crystal & symmetry & method & formation energy from the elements [eV per atom] \\
\hline
Cu$_{49}$Ni$_{2}$Ge$_{6}$ & Cm & r2SCAN & 0.0 \\
Sr$_{3}$BO$_{3}$P & P6$_{3}$/mmc & r2SCAN+rVV10 & -2.6 \\